Simulation summary

SCAN predicts that the point defect V_I^× in RbKBrI (P4/mmm, no. 123) (32-site supercell) has a net magnetic moment of the simulation cell (spin only) of 1 Bohr magnetons and a maximum site-projected spin moment of 0.010 Bohr magnetons.

PBE predicts that C substituting for N (site 5 of 6) in InAlN2 (P3m1) (5.56% C) (remark: doubtful) has a net magnetic moment of the simulation cell (spin only) of 0.120 Bohr magnetons and a maximum site-projected spin moment of 0.058 Bohr magnetons.

PBE gives the point defect Cl_O (4-fold site) in Li2GeO3 (Cmc2_1, no. 36) (1 of 18 replaced) a net magnetic moment of the simulation cell (spin only) of 0.982 Bohr magnetons and a maximum site-projected spin moment of 0.128 Bohr magnetons.

r²SCAN predicts that a neutral Li-on-Sn antisite (site 1 of 2) in LiSbSn2O6 (R3) (30-atom cell) (remark: doubtful) has a net magnetic moment of the simulation cell (spin only) of 0.125 Bohr magnetons and a maximum site-projected spin moment of 0.036 Bohr magnetons.

PBEsol gives Ga substituting for Ge in MgGeN2 (P3m1) (under -0.5% of biaxial strain in the (0001) plane (on the ordered crystal's own axes), 1 in 9) (remark: doubtful) a net magnetic moment of the simulation cell (spin only) of 0.912 Bohr magnetons and a maximum site-projected spin moment of 0.228 Bohr magnetons.

PBEsol+D3(BJ) predicts that the point defect V_N^× (site 1 of 6) in InGa5N6 (Cm, no. 8) (36-site supercell) (remark: doubtful) has a net magnetic moment of the simulation cell (spin only) of 0.333 Bohr magnetons and a maximum site-projected spin moment of 0.067 Bohr magnetons.

LDA gives the point defect Sn_Bi (next to 6 S) in MnBi2S2Te2 (R3m, no. 160) (12.5% Sn doping) a net magnetic moment of the simulation cell (spin only) of 19 Bohr magnetons and a maximum site-projected spin moment of 4.561 Bohr magnetons.

PBE gives the point defect Cd_Al (site 2 of 2) in InGaAl2O6 (R3, no. 146) (1 of 8 replaced) a net magnetic moment of the simulation cell (spin only) of 1 Bohr magnetons and a maximum site-projected spin moment of 0.093 Bohr magnetons.

revPBE+D3(BJ) predicts that the point defect V_F^× (1-fold site) in BiF5 (I4/m, no. 87) (24-site supercell) has a net magnetic moment of the simulation cell (spin only) of 1 Bohr magnetons and a maximum site-projected spin moment of 0.273 Bohr magnetons.

PBE gives a neutral Sb vacancy (next to 1 Al and 3 In) in InGaAlSb3 (P3m1) (24-atom cell) (remark: doubtful: the cell isn't fully relaxed) a net magnetic moment of the simulation cell (spin only) of 0.492 Bohr magnetons and a maximum site-projected spin moment of 0.091 Bohr magnetons.

AM05 gives the point defect V_In^× in a sheet of InTe (36-site supercell) (remark: doubtful) a net magnetic moment of the simulation cell (spin only) of 0.002 Bohr magnetons and a maximum site-projected spin moment of 0.000 Bohr magnetons.

PBEsol+U predicts that the point defect O_Cl (site 3 of 3) in Rb3Mn2Cl7 (I4/mmm, no. 139) (7.14% O doping) has a net magnetic moment of the simulation cell (spin only) of 19 Bohr magnetons and a maximum site-projected spin moment of 4.598 Bohr magnetons.